{"formula": "Er6MnBi2(11-20)", "sg": "P-62m, No. 189", "case": "Er termination above 2 Er", "xc": "r2SCAN+rVV10", "work function φ [eV]": 3.07}